Simulation summary

| Formula | Space group | Case | Functional | Result |
|---|---|---|---|---|
| BaMgAg(001) surface | #62 | 13.5 Å thin film | r2SCAN+SOC | density of states within about 0.2 eV of the Fermi level 0.728 states/eV per atom |
| MgAgBi(110) surface | #216 | 11.7 Å thin film | DFT-LDA | density of states within about 0.2 eV of the Fermi level 0.227 states/eV per atom |
| MgPdAu6 | #139 | - | GGA-PBEsol | density of states within about 0.2 eV of the Fermi level 0.302 states/eV per atom; shear modulus (Hill average) 30.17 GPa; Young's modulus (Hill average) 85.10 GPa; elastic constant C11 185.8 GPa; elastic constant C12 147.3 GPa; elastic constant C13 143.0 GPa |
| LaY4 | R-3m | (0001) surface, 14.4 Å film | GGA-PBEsol | density of states within about 0.2 eV of the Fermi level 1.699 states/eV per atom |
| CoCu3(010) surface | #12 | 6.1 Å thin film | HISS | density of states within about 0.2 eV of the Fermi level 0.235 states/eV per atom; spin polarisation near the Fermi level -3.18 %; largest spin moment on one atom 2.010 μB |
| RhPt2Al4 | R-3m | (10-11) surface, 10.8 Å film | r²SCAN | density of states within about 0.2 eV of the Fermi level 0.163 states/eV per atom |
| AgInSn(110) surface | #216 | 9.3 Å thin film | GGA-PBEsol | density of states within about 0.2 eV of the Fermi level 0.352 states/eV per atom |
| Sc2Pd2Sn(100) surface | #127 | 11.2 Å thin film | r²SCAN | density of states within about 0.2 eV of the Fermi level 0.498 states/eV per atom |